formula & case & theory & remark & result \\
\hline
amorphous SiO$_2$ with 4.1 OH/nm² & RuO4 adsorbed on a full inhibitor layer of pivalic acid (bound by tBuCOOH + OH* → C5H9O2* + H2O; 2.8 per nm²), less one molecule per cell,, in-plane cell area 1.45 nm² & transition-state theory on optB88-vdW//r²SCAN+rVV10 & not checked against measurements; one patch of a glass that a learned potential made; the slab has a lower form; with estimated vibrations & Arrhenius activation energy E$_a$,des for desorption of the intact molecule, T = 250 °C 0.55 eV; log10 of the molecular desorption rate constant in s⁻¹ at 150 °C 8.8; log10 of the molecular desorption rate constant in s⁻¹ at 250 °C 10.1; log10 of the molecular desorption rate constant in s⁻¹ at 350 °C 11.0 \\
wet-etch reaction in which HF in water breaks the Si-Si bond of silicon modeled as a Si(SiH$_3$)$_2$(OH)-SiH$_3$ cluster & 2 added explicit waters, c(etchant) = 1 mol/L, associative path instead of the lowest path located & ωB97M-V/C-PCM//B3LYP-D4 & this method missed its lab check & Gibbs free energy barrier at 25 °C (largest rise from the reactants or any preceding minimum) 119.2 kJ/mol \\